Calculated properties

LaCd2I7 (C2/m) was studied in derived from a calculation of effective masses (r2SCAN on HSE06+D3's structure, without spin-orbit coupling), where its smallest electron effective mass parallel to the layers from r²SCAN equals 0.70 mₑ and its in-plane electron effective mass anisotropy m*_max/m*_min (r2SCAN) equals 9.0. Within derived from a calculation of effective masses (r2SCAN on HSE06+D3's structure, without spin-orbit coupling), ordered HfSe0.4S2.6 (P21/m) is found to have a smallest electron effective mass parallel to the layers from r²SCAN of 0.15 mₑ and an in-plane electron effective mass anisotropy m*_max/m*_min (r2SCAN) of 6.9.